Relaxed structures from a DFT study of these cases:
- (2,4-dimethylpentadienyl)(ethylcyclopentadienyl)ruthenium adsorbed on a full inhibitor layer of butanethiol (bound by BuSH → C4H9S* + ½ H2; 6.1 per nm²) on bare Cu(111)
- the reaction Ru(EtCp)(dmpd) → Ru(dmpd)* + EtCp* (Ru(EtCp)(dmpd) = (2,4-dimethylpentadienyl)(ethylcyclopentadienyl)ruthenium) at a full inhibitor layer of butanethiol (bound by BuSH → C4H9S* + ½ H2; 6.1 per nm²) on bare Cu(111)
- the reaction Ru(EtCp)(dmpd) → C14H19Ru* + H* (by C-H scission; Ru(EtCp)(dmpd) = (2,4-dimethylpentadienyl)(ethylcyclopentadienyl)ruthenium) at a full inhibitor layer of butanethiol (bound by BuSH → C4H9S* + ½ H2; 6.1 per nm²) on bare Cu(111)
- the reaction [C4H9S]* + Ru(EtCp)(dmpd) → dmpd* + [C4H9S]Ru(EtCp) (Ru(EtCp)(dmpd) = (2,4-dimethylpentadienyl)(ethylcyclopentadienyl)ruthenium) at a full inhibitor layer of butanethiol (bound by BuSH → C4H9S* + ½ H2; 6.1 per nm²) on bare Cu(111)
- (2,4-dimethylpentadienyl)(ethylcyclopentadienyl)ruthenium adsorbed on a full inhibitor layer of butanethiol (bound by BuSH → C4H9S* + ½ H2; 6.1 per nm²), less one molecule per cell, on bare Cu(111)
- the reaction Ru(EtCp)(dmpd) → C14H19Ru* + H* (by C-H scission; Ru(EtCp)(dmpd) = (2,4-dimethylpentadienyl)(ethylcyclopentadienyl)ruthenium) at a full inhibitor layer of butanethiol (bound by BuSH → C4H9S* + ½ H2; 6.1 per nm²), less one molecule per cell, on bare Cu(111)
- the reaction Ru(EtCp)(dmpd) → Ru(dmpd)* + EtCp* (Ru(EtCp)(dmpd) = (2,4-dimethylpentadienyl)(ethylcyclopentadienyl)ruthenium) at a full inhibitor layer of butanethiol (bound by BuSH → C4H9S* + ½ H2; 6.1 per nm²), less one molecule per cell, on bare Cu(111)
- the reaction [C4H9S]* + Ru(EtCp)(dmpd) → dmpd* + [C4H9S]Ru(EtCp) (Ru(EtCp)(dmpd) = (2,4-dimethylpentadienyl)(ethylcyclopentadienyl)ruthenium) at a full inhibitor layer of butanethiol (bound by BuSH → C4H9S* + ½ H2; 6.1 per nm²), less one molecule per cell, on bare Cu(111)

They can include metastable forms and reference structures, such as a clean host or a free molecule. Learned potentials proposed many of the starting structures, and made any amorphous part.

A slab (C50Cu108H101RuS9), relaxed in r2SCAN+rVV10 with the first 54 atoms held:
269
Lattice="13.0813 0 0 -6.5407 11.3288 0 0 0 35" pbc="T T F"
Cu 2.907 0 6
Cu 7.267 0 6
Cu 11.628 0 6
Cu 0.727 1.259 6
Cu 5.087 1.259 6
Cu 9.448 1.259 6
Cu -1.454 2.518 6
Cu 2.907 2.518 6
Cu 7.267 2.518 6
Cu 0.727 3.776 6
Cu 5.087 3.776 6
Cu 9.448 3.776 6
Cu -1.454 5.035 6
Cu 2.907 5.035 6
Cu 7.267 5.035 6
Cu -3.634 6.294 6
Cu 0.727 6.294 6
Cu 5.087 6.294 6
Cu -1.454 7.553 6
Cu 2.907 7.553 6
Cu 7.267 7.553 6
Cu -3.634 8.811 6
Cu 0.727 8.811 6
Cu 5.087 8.811 6
Cu -5.814 10.07 6
Cu -1.453 10.07 6
Cu 2.907 10.07 6
Cu 1.454 0 8.056
Cu 5.814 0 8.056
Cu 10.174 0 8.056
Cu -0.727 1.259 8.056
Cu 3.634 1.259 8.056
Cu 7.994 1.259 8.056
Cu 1.454 2.518 8.056
Cu 5.814 2.518 8.056
Cu 10.174 2.518 8.056
Cu -0.727 3.776 8.056
Cu 3.634 3.776 8.056
Cu 7.994 3.776 8.056
Cu -2.907 5.035 8.056
Cu 1.454 5.035 8.056
Cu 5.814 5.035 8.056
Cu -0.727 6.294 8.056
Cu 3.634 6.294 8.056
Cu 7.994 6.294 8.056
Cu -2.907 7.553 8.056
Cu 1.454 7.553 8.056
Cu 5.814 7.553 8.056
Cu -5.087 8.811 8.056
Cu -0.727 8.811 8.056
Cu 3.634 8.811 8.056
Cu -2.907 10.07 8.056
Cu 1.454 10.07 8.056
Cu 5.814 10.07 8.056
Cu 2.165 1.25 10.133
Cu 6.526 1.249 10.133
Cu 10.886 1.25 10.134
Cu -0.005 2.517 10.094
Cu 4.356 2.516 10.093
Cu 8.716 2.516 10.094
Cu 2.178 3.757 10.095
Cu 6.538 3.756 10.095
Cu 10.899 3.757 10.095
Cu -0.015 5.026 10.133
Cu 4.345 5.025 10.134
Cu 8.706 5.025 10.133
Cu -2.185 6.292 10.092
Cu 2.176 6.292 10.093
Cu 6.535 6.291 10.092
Cu -0.002 7.534 10.096
Cu 4.358 7.533 10.095
Cu 8.718 7.533 10.092
Cu -2.194 8.802 10.132
Cu 2.165 8.802 10.134
Cu 6.524 8.802 10.132
Cu -4.365 10.069 10.091
Cu -0.004 10.068 10.094
Cu 4.356 10.069 10.094
Cu -2.183 11.31 10.094
Cu 2.178 11.31 10.095
Cu 6.538 11.311 10.094
Cu 0.731 1.255 12.147
Cu 5.093 1.253 12.145
Cu 9.453 1.253 12.147
Cu -1.445 2.558 12.149
Cu 2.914 2.558 12.147
Cu 7.275 2.557 12.149
Cu 0.734 3.724 12.146
Cu 5.095 3.722 12.146
Cu 9.455 3.722 12.146
Cu -1.449 5.029 12.146
Cu 2.913 5.028 12.146
Cu 7.272 5.027 12.147
Cu -3.627 6.334 12.145
Cu 0.734 6.334 12.148
Cu 5.094 6.332 12.148
Cu -1.447 7.498 12.144
Cu 2.914 7.496 12.145
Cu 7.273 7.495 12.139
Cu -3.629 8.805 12.141
Cu 0.732 8.806 12.149
Cu 5.089 8.805 12.149
Cu -5.808 10.114 12.141
Cu -1.447 10.111 12.147
Cu 2.915 10.112 12.146
Cu -3.627 11.275 12.144
Cu 0.734 11.275 12.146
Cu 5.094 11.276 12.145
S 3.576 1.249 13.915
S 12.294 1.249 13.92
S 7.937 1.25 13.919
S 1.398 5.026 13.918
S 5.754 5.027 13.92
S 10.111 5.025 13.916
S -0.789 8.803 13.915
S 3.555 8.801 13.916
S 7.921 8.802 13.899
H 1.025 0.376 15.244
H 5.378 0.363 15.245
H -1.187 4.102 15.245
H -1.151 5.872 15.245
H -3.379 7.908 15.248
H -3.366 9.679 15.241
H 9.736 0.371 15.258
H 0.998 2.146 15.26
H 5.37 2.133 15.253
H 9.73 2.141 15.255
H 3.184 4.128 15.26
H 7.551 4.142 15.256
H 3.201 5.898 15.253
H 7.552 5.912 15.254
H 0.993 7.923 15.274
H 5.338 7.902 15.259
C -4.006 8.798 15.343
H 0.979 9.693 15.283
H 5.349 9.672 15.262
C 0.379 1.25 15.358
C 4.741 1.244 15.353
C 9.099 1.254 15.36
C -1.802 5 15.351
C 2.559 5.019 15.36
C 6.918 5.027 15.36
C 0.352 8.802 15.373
C 4.71 8.791 15.361
H 7.601 7.943 16.646
C -4.809 8.81 16.629
H -5.46 9.692 16.642
H 12.042 0.335 16.684
H 3.303 0.355 16.674
H 7.661 0.373 16.688
C -0.4 1.226 16.66
C 3.956 1.235 16.651
C 8.315 1.253 16.659
H -1.081 2.085 16.693
H 3.289 2.105 16.679
H 7.648 2.123 16.681
H 1.098 4.168 16.682
H 5.473 4.156 16.686
H 9.817 4.161 16.678
C -2.582 5.018 16.651
C 1.773 5.032 16.657
C 6.136 5.029 16.66
H -3.219 5.91 16.679
H 1.127 5.918 16.681
H 5.478 5.906 16.687
H -1.105 7.905 16.67
H 3.257 7.921 16.682
C -0.455 8.788 16.658
C 3.92 8.794 16.657
H -1.127 9.655 16.676
H 3.263 9.672 16.681
H 1.193 0.388 17.842
H -0.983 5.84 17.835
H 5.489 9.659 17.85
H 5.522 0.37 17.85
H 9.883 0.397 17.862
C 0.507 1.241 17.887
C 4.853 1.238 17.885
C 9.214 1.264 17.892
H 1.142 2.134 17.855
H 5.508 2.117 17.856
H 9.867 2.144 17.857
H -1.056 4.095 17.858
H 3.318 4.135 17.858
H 7.695 4.149 17.854
C -1.68 4.995 17.881
C 2.669 5.018 17.892
C 7.037 5.025 17.891
H 3.342 5.882 17.862
H 7.701 5.896 17.86
H -3.286 7.919 17.862
H 1.101 7.936 17.88
H 5.474 7.914 17.859
C -3.935 8.802 17.877
C 0.421 8.795 17.908
C 4.82 8.792 17.889
H -3.26 9.666 17.855
H 1.064 9.682 17.898
H 3.424 0.338 19.249
C -0.268 1.208 19.198
C 4.06 1.225 19.185
C 8.425 1.262 19.195
C -2.466 5.048 19.184
C 1.877 5.025 19.193
C 6.25 5.021 19.196
H -3.066 5.962 19.241
H -1.026 7.869 19.231
H 7.655 7.959 19.211
C -4.755 8.822 19.158
C -0.396 8.763 19.194
C 4.038 8.807 19.196
H -5.383 9.718 19.207
H 12.201 0.305 19.273
H 7.786 0.377 19.268
H -0.942 2.066 19.281
H 3.407 2.1 19.258
H 7.775 2.139 19.264
H 1.221 4.153 19.261
H 5.589 4.152 19.255
H 9.927 4.202 19.268
H 1.244 5.915 19.264
H 5.624 5.914 19.283
H 3.395 7.926 19.281
H -1.059 9.63 19.264
H 3.394 9.689 19.26
H 0.404 1.228 20.059
H 4.717 1.224 20.058
H 9.088 1.269 20.063
H -1.807 5.029 20.056
H 2.538 5.014 20.063
H 6.914 4.992 20.063
H -4.13 8.81 20.053
H 0.247 8.759 20.078
H 4.708 8.819 20.059
H 8.608 6.525 21.197
H -1.954 7.409 21.487
H -4.102 10.841 21.465
H -2.359 10.39 21.641
H -5.799 10.216 21.717
C 9.111 6.709 22.133
C -3.341 10.418 22.107
C -2.633 7.16 22.29
H 6.351 8.781 22.308
C 7.168 9.475 22.497
Ru -4.03 8.649 23.152
C 8.558 6.543 23.445
C -3.334 10.658 23.514
H 7.562 6.19 23.673
C -2.353 7.267 23.683
H -1.198 10.605 23.689
C 7.379 9.794 23.873
H -1.413 7.587 24.109
C -2.056 11.014 24.224
H 4.608 0.772 24.252
C -4.503 10.438 24.306
C -3.522 6.882 24.411
H 5.92 8.406 24.611
C 6.417 9.323 24.93
H 5.638 10.074 25.092
H -2.035 10.643 25.251
H -4.385 10.559 25.38
C -3.66 6.732 25.894
H 6.914 9.137 25.884
H 9.751 5.724 26.173
H 8.359 6.783 26.15
H -1.81 7.702 26.498
H -3.214 8.768 26.465
C -2.88 7.758 26.707
H -3.017 7.593 27.776

A slab (C50Cu108H101RuS9), relaxed in r2SCAN+rVV10 with the first 54 atoms held:
269
Lattice="13.0813 0 0 -6.5407 11.3288 0 0 0 35" pbc="T T F"
Cu 2.907 0 6
Cu 7.267 0 6
Cu 11.628 0 6
Cu 0.727 1.259 6
Cu 5.087 1.259 6
Cu 9.448 1.259 6
Cu -1.454 2.518 6
Cu 2.907 2.518 6
Cu 7.267 2.518 6
Cu 0.727 3.776 6
Cu 5.087 3.776 6
Cu 9.448 3.776 6
Cu -1.454 5.035 6
Cu 2.907 5.035 6
Cu 7.267 5.035 6
Cu -3.634 6.294 6
Cu 0.727 6.294 6
Cu 5.087 6.294 6
Cu -1.454 7.553 6
Cu 2.907 7.553 6
Cu 7.267 7.553 6
Cu -3.634 8.811 6
Cu 0.727 8.811 6
Cu 5.087 8.811 6
Cu -5.814 10.07 6
Cu -1.453 10.07 6
Cu 2.907 10.07 6
Cu 1.454 0 8.055
Cu 5.814 0 8.055
Cu 10.174 0 8.055
Cu -0.727 1.259 8.055
Cu 3.634 1.259 8.055
Cu 7.994 1.259 8.055
Cu 1.454 2.518 8.055
Cu 5.814 2.518 8.055
Cu 10.174 2.518 8.055
Cu -0.727 3.776 8.055
Cu 3.634 3.776 8.055
Cu 7.994 3.776 8.055
Cu -2.907 5.035 8.055
Cu 1.454 5.035 8.055
Cu 5.814 5.035 8.055
Cu -0.727 6.294 8.055
Cu 3.634 6.294 8.055
Cu 7.994 6.294 8.055
Cu -2.907 7.553 8.055
Cu 1.454 7.553 8.055
Cu 5.814 7.553 8.055
Cu -5.087 8.811 8.055
Cu -0.727 8.811 8.055
Cu 3.634 8.811 8.055
Cu -2.907 10.07 8.055
Cu 1.454 10.07 8.055
Cu 5.814 10.07 8.055
Cu 2.166 1.251 10.132
Cu 6.527 1.251 10.132
Cu 10.887 1.251 10.132
Cu -0.003 2.518 10.091
Cu 4.357 2.517 10.092
Cu 8.718 2.517 10.092
Cu 2.18 3.758 10.093
Cu 6.54 3.758 10.094
Cu 10.9 3.758 10.092
Cu -0.013 5.027 10.131
Cu 4.348 5.026 10.132
Cu 8.707 5.026 10.131
Cu -2.183 6.294 10.09
Cu 2.178 6.293 10.091
Cu 6.537 6.292 10.091
Cu 0 7.534 10.092
Cu 4.36 7.533 10.094
Cu 8.72 7.534 10.09
Cu -2.192 8.803 10.129
Cu 2.168 8.803 10.131
Cu 6.527 8.803 10.129
Cu -4.363 10.07 10.089
Cu -0.002 10.07 10.091
Cu 4.358 10.069 10.09
Cu -2.181 11.312 10.093
Cu 2.179 11.311 10.092
Cu 6.54 11.312 10.092
Cu 0.731 1.255 12.146
Cu 5.092 1.255 12.146
Cu 9.452 1.254 12.146
Cu -1.445 2.56 12.146
Cu 2.915 2.56 12.146
Cu 7.276 2.559 12.147
Cu 0.735 3.725 12.14
Cu 5.096 3.725 12.14
Cu 9.457 3.724 12.141
Cu -1.448 5.031 12.142
Cu 2.914 5.03 12.144
Cu 7.274 5.029 12.145
Cu -3.623 6.336 12.142
Cu 0.736 6.335 12.145
Cu 5.096 6.333 12.149
Cu -1.444 7.5 12.138
Cu 2.916 7.499 12.14
Cu 7.276 7.497 12.135
Cu -3.627 8.806 12.138
Cu 0.733 8.806 12.143
Cu 5.094 8.806 12.143
Cu -5.805 10.115 12.139
Cu -1.445 10.113 12.143
Cu 2.916 10.113 12.142
Cu -3.625 11.277 12.139
Cu 0.735 11.276 12.14
Cu 5.096 11.276 12.138
S 3.568 1.256 13.915
S 7.927 1.257 13.915
S 12.283 1.259 13.914
S 1.398 5.034 13.914
S 5.761 5.036 13.919
S 10.107 5.03 13.912
S -0.79 8.809 13.909
S 3.569 8.808 13.909
S 7.924 8.807 13.9
H 9.706 2.187 15.243
H -1.164 4.152 15.236
H -1.174 5.923 15.238
H 3.185 5.96 15.236
H 7.516 6.01 15.248
H -3.331 9.687 15.202
H 0.996 9.72 15.244
H 5.367 9.695 15.245
H 5.375 0.413 15.268
H 9.726 0.417 15.278
H 1.035 0.464 15.259
H 0.949 2.233 15.252
H 5.339 2.184 15.257
H 3.202 4.189 15.268
H 7.587 4.241 15.276
C -1.801 5.034 15.345
H -3.395 7.918 15.277
H 1.004 7.949 15.264
H 5.347 7.924 15.269
C -3.995 8.83 15.339
C 0.359 1.318 15.359
C 4.724 1.286 15.363
C 9.083 1.297 15.362
C 2.561 5.071 15.356
C 6.919 5.101 15.365
C 0.367 8.833 15.355
C 4.724 8.818 15.357
C -2.577 5.027 16.649
C -0.424 8.843 16.65
C -4.788 8.916 16.629
H -5.396 9.829 16.619
H 3.287 0.391 16.682
H 7.632 0.439 16.692
H 12.046 0.371 16.688
C -0.426 1.283 16.656
C 3.933 1.277 16.658
C 8.294 1.314 16.658
H -1.135 2.119 16.676
H 3.258 2.142 16.68
H 7.635 2.191 16.673
H 1.115 4.211 16.69
H 5.515 4.184 16.705
H 9.843 4.153 16.673
C 1.776 5.085 16.655
C 6.135 5.089 16.664
H -3.235 5.903 16.686
H 5.434 5.932 16.675
H 1.116 5.961 16.671
H -1.087 7.97 16.679
H 3.246 7.988 16.675
H 7.583 8.082 16.677
C 3.931 8.844 16.651
H -1.081 9.721 16.668
H 3.296 9.738 16.671
H 1.199 0.521 17.843
H -1.011 4.142 17.835
H -1.006 5.89 17.841
H 3.335 5.972 17.846
H 1.145 7.983 17.846
H -3.171 9.717 17.807
H 5.502 0.429 17.865
H 9.849 0.449 17.872
C 0.473 1.341 17.888
C 4.826 1.292 17.895
C 9.19 1.325 17.893
H 5.474 2.176 17.864
H 9.855 2.195 17.85
H 1.068 2.261 17.86
H 3.338 4.224 17.861
H 7.739 4.311 17.872
C -1.669 5.017 17.876
C 2.675 5.097 17.888
C 7.033 5.149 17.897
H 7.648 6.056 17.854
H 5.451 7.922 17.863
H -3.322 7.978 17.901
C 0.471 8.846 17.886
C 4.823 8.82 17.889
C -3.905 8.906 17.872
H 1.119 9.73 17.866
H 5.516 9.668 17.856
C -0.304 1.27 19.196
C 4.036 1.28 19.198
C 8.401 1.346 19.196
C -2.453 5.019 19.181
C 1.889 5.109 19.193
C 6.247 5.121 19.202
H -3.108 5.892 19.242
H -0.95 7.917 19.232
H 7.635 8.238 19.244
C -0.324 8.814 19.185
C 4.028 8.853 19.188
C -4.717 9.05 19.151
H -5.279 9.989 19.156
H 12.196 0.345 19.26
H 3.414 0.382 19.274
H 7.755 0.467 19.281
H -1.007 2.104 19.284
H 3.368 2.144 19.261
H 7.758 2.23 19.253
H 9.995 4.131 19.264
H 1.25 4.225 19.277
H 5.647 4.209 19.282
H 1.24 5.987 19.255
H 5.561 5.97 19.271
H 3.347 7.999 19.256
H -0.987 9.682 19.266
H 3.42 9.76 19.255
H -4.084 9.037 20.04
H 0.364 1.304 20.061
H 4.697 1.302 20.067
H 9.064 1.36 20.065
H -1.794 5.043 20.052
H 2.555 5.124 20.059
H 6.913 5.155 20.068
H 0.332 8.81 20.058
H 4.685 8.827 20.06
H 8.411 6.905 21.038
H -2.233 8.057 21.252
H 6.774 9.314 21.385
H 8.157 3.727 21.626
C 9.1 6.79 21.861
C -2.688 7.387 21.966
H -4.293 10.391 21.97
C 6.379 9.326 22.401
H 5.688 10.173 22.471
H 5.809 8.409 22.565
C 7.953 3.686 22.698
H 6.814 5.523 22.789
H 7.088 3.039 22.855
C 8.87 5.995 23.029
C -4.371 10.14 23.026
H 8.817 3.226 23.18
C -2.106 6.969 23.19
C 7.703 5.09 23.259
C 7.497 9.485 23.396
H -1.135 7.262 23.559
Ru -3.956 8.095 23.644
H -3.898 10.865 23.672
C -3.042 6.111 23.852
H 7.493 5.027 24.331
C 7.356 8.841 24.665
H -2.886 5.616 24.8
H 6.436 8.282 24.819
H -3.249 10.234 25.258
C -3.381 9.176 25.433
C -4.677 8.602 25.607
H -2.603 8.745 26.06
H 7.393 6.867 26.421
C 8.144 7.606 26.705
H -4.018 7.084 26.973
H 7.789 8.121 27.603

A slab (C46Cu108H92RuS8), relaxed in r2SCAN+rVV10 with the first 54 atoms held:
255
Lattice="13.0813 0 0 -6.5407 11.3288 0 0 0 32.5" pbc="T T F"
Cu 2.907 0 6
Cu 7.267 0 6
Cu 11.628 0 6
Cu 0.727 1.259 6
Cu 5.087 1.259 6
Cu 9.448 1.259 6
Cu -1.454 2.518 6
Cu 2.907 2.518 6
Cu 7.267 2.518 6
Cu 0.727 3.776 6
Cu 5.087 3.776 6
Cu 9.448 3.776 6
Cu -1.454 5.035 6
Cu 2.907 5.035 6
Cu 7.267 5.035 6
Cu -3.634 6.294 6
Cu 0.727 6.294 6
Cu 5.087 6.294 6
Cu -1.454 7.553 6
Cu 2.907 7.553 6
Cu 7.267 7.553 6
Cu -3.634 8.811 6
Cu 0.727 8.811 6
Cu 5.087 8.811 6
Cu -5.814 10.07 6
Cu -1.453 10.07 6
Cu 2.907 10.07 6
Cu 1.454 0 8.056
Cu 5.814 0 8.056
Cu 10.174 0 8.056
Cu -0.727 1.259 8.056
Cu 3.634 1.259 8.056
Cu 7.994 1.259 8.056
Cu 1.454 2.518 8.056
Cu 5.814 2.518 8.056
Cu 10.174 2.518 8.056
Cu -0.727 3.776 8.056
Cu 3.634 3.776 8.056
Cu 7.994 3.776 8.056
Cu -2.907 5.035 8.056
Cu 1.454 5.035 8.056
Cu 5.814 5.035 8.056
Cu -0.727 6.294 8.056
Cu 3.634 6.294 8.056
Cu 7.994 6.294 8.056
Cu -2.907 7.553 8.056
Cu 1.454 7.553 8.056
Cu 5.814 7.553 8.056
Cu -5.087 8.811 8.056
Cu -0.727 8.811 8.056
Cu 3.634 8.811 8.056
Cu -2.907 10.07 8.056
Cu 1.454 10.07 8.056
Cu 5.814 10.07 8.056
Cu 2.171 1.248 10.137
Cu 6.531 1.245 10.132
Cu 10.888 1.245 10.136
Cu -0.009 2.503 10.075
Cu 4.358 2.525 10.113
Cu 8.718 2.523 10.104
Cu 2.183 3.75 10.091
Cu 6.522 3.745 10.107
Cu 10.892 3.747 10.099
Cu -0.036 5.025 10.083
Cu 4.355 5.025 10.103
Cu 8.72 5.024 10.105
Cu -2.191 6.302 10.095
Cu 2.183 6.301 10.091
Cu 6.52 6.302 10.105
Cu -0.008 7.545 10.077
Cu 4.357 7.523 10.117
Cu 8.718 7.526 10.103
Cu -2.192 8.805 10.138
Cu 2.17 8.802 10.14
Cu 6.529 8.805 10.136
Cu -4.361 10.063 10.092
Cu 0.003 10.063 10.103
Cu 4.363 10.065 10.094
Cu -2.176 11.313 10.093
Cu 2.183 11.315 10.094
Cu 6.546 11.311 10.103
Cu 5.091 1.278 12.138
Cu 9.457 1.268 12.145
Cu 0.721 3.803 12.086
Cu -1.449 5.027 12.116
Cu 2.859 5.028 12.098
Cu 7.279 5.025 12.066
Cu 0.723 6.25 12.087
Cu -1.434 7.485 12.147
Cu -3.626 8.786 12.148
Cu 5.086 8.774 12.146
Cu -5.806 10.114 12.147
Cu 2.913 10.118 12.134
Cu -3.627 11.261 12.126
Cu 0.735 11.265 12.139
Cu 5.097 11.262 12.146
Cu 0.728 1.285 12.154
Cu -1.434 2.567 12.15
Cu 2.873 2.603 12.18
Cu 7.267 2.582 12.16
Cu 5.088 3.781 12.208
Cu 9.468 3.755 12.183
Cu -3.613 6.3 12.182
Cu 5.088 6.271 12.21
Cu 2.874 7.452 12.184
Cu 7.265 7.469 12.156
Cu 0.726 8.766 12.16
Cu -1.442 10.114 12.153
S 3.551 1.247 13.868
S 7.933 1.266 13.895
S 12.277 1.255 13.916
S -0.808 8.795 13.925
S 3.541 8.813 13.884
S 7.926 8.783 13.898
S 10.009 5.028 14.035
S 4.982 5.024 14.118
H -0.904 5.885 14.717
H 7.16 5.896 14.72
H -0.955 4.11 14.787
H 7.14 4.127 14.759
C -1.503 5.025 15.03
C 6.581 5.025 15.041
H 5.426 0.587 15.217
H 5.165 2.344 15.246
H 1.041 9.604 15.243
H 5.394 9.56 15.22
H 1.037 0.493 15.272
H 9.787 0.59 15.271
C 4.673 1.371 15.327
H 0.916 2.257 15.279
H 9.566 2.351 15.277
H -3.532 7.735 15.316
H 0.899 7.845 15.342
H 5.208 7.795 15.267
C 4.675 8.746 15.342
H -3.298 9.492 15.254
C 0.342 1.331 15.37
C 9.049 1.39 15.365
C -4.042 8.702 15.374
C 0.336 8.781 15.385
C -1.836 5.101 16.507
C 6.356 5.064 16.542
H 3.35 0.27 16.605
C 3.882 1.23 16.611
C 8.244 1.282 16.645
C 3.889 8.867 16.633
H -5.354 9.829 16.642
H 3.312 9.8 16.62
H -1.041 9.859 16.616
H 7.708 0.325 16.655
H 12.025 0.346 16.658
C -0.459 1.266 16.656
H 3.113 2.009 16.658
H -1.179 2.093 16.683
H 7.473 2.061 16.664
H -2.451 5.99 16.694
H -1.2 8.119 16.736
H 3.155 8.055 16.7
H 7.445 8.1 16.685
C -4.845 8.857 16.651
C -0.463 8.928 16.665
H 10.629 4.241 16.792
H 5.761 5.949 16.805
H 5.763 4.195 16.854
H 8.27 5.948 16.935
H 8.27 4.207 16.998
H 0.031 6.003 17.079
H 0.01 4.256 17.232
C 7.687 5.089 17.285
C -0.594 5.158 17.389
H 5.605 0.607 17.736
H 1.166 0.506 17.846
H 9.904 0.626 17.848
C 4.771 1.308 17.847
H -3.146 9.464 17.822
H 5.537 9.647 17.773
H 1.197 9.695 17.799
C 0.418 1.304 17.904
C 9.118 1.389 17.891
H 0.986 2.241 17.93
H 5.222 2.305 17.909
H 9.639 2.355 17.886
H -3.508 7.757 17.931
H 5.361 7.911 17.88
C -3.973 8.75 17.899
C 4.792 8.848 17.862
C 0.409 8.943 17.918
H 0.929 7.983 18.023
H 2.158 4.972 18.762
C 7.54 5.144 18.798
C -0.964 5.296 18.86
H -1.588 6.18 19.018
H 3.576 0.01 19.11
C 4.01 1.014 19.128
H 6.971 6.026 19.107
H -0.928 10.189 19.081
H 12.128 0.219 19.194
H 7.826 0.269 19.227
C -0.393 1.158 19.185
C 8.324 1.24 19.182
H 7.011 4.264 19.175
H -1.535 4.428 19.204
C -4.746 8.996 19.188
C 4.022 8.997 19.166
C -0.396 9.241 19.176
H 3.421 9.912 19.166
H -5.188 9.996 19.198
H 3.195 1.725 19.273
H -1.118 1.971 19.285
H 7.55 2.007 19.256
H 8.512 5.185 19.295
H 3.348 8.151 19.326
H 7.52 8.278 19.302
H 4.75 4.993 19.412
H -1.144 8.465 19.361
H -0.083 5.394 19.496
C 2.594 4.482 19.621
H 4.662 1.08 20
C 3.97 4.496 19.966
H 4.699 9.042 20.021
H 0.25 1.171 20.068
H 8.969 1.325 20.059
H -4.098 8.91 20.064
H 0.243 9.304 20.058
H 0.832 3.526 20.626
C 1.893 3.728 20.613
H 0.749 7.161 20.669
C 4.127 3.752 21.18
C 1.537 7.189 21.415
H 2.085 8.121 21.419
H 2.081 0.605 21.563
C 2.839 3.272 21.59
Ru 2.836 5.462 21.606
H 5.062 3.561 21.689
H -0.623 5.7 21.904
H 3.815 8.025 21.973
H 3.74 0.659 22.149
H 5.242 6.914 22.061
C 4.177 7.043 22.241
C 2.706 0.888 22.413
C 1.24 6.487 22.621
C 2.541 2.372 22.748
C -0.132 5.914 22.855
H 1.517 2.561 23.085
H 2.427 0.264 23.264
H -0.102 4.997 23.447
C 3.668 6.348 23.378
H -0.756 6.64 23.386
H 3.197 2.631 23.584
C 2.262 6.179 23.572
H 5.508 5.335 23.814
C 4.596 5.64 24.328
H 1.966 5.546 24.405
H 4.135 4.758 24.776
H 4.89 6.316 25.138
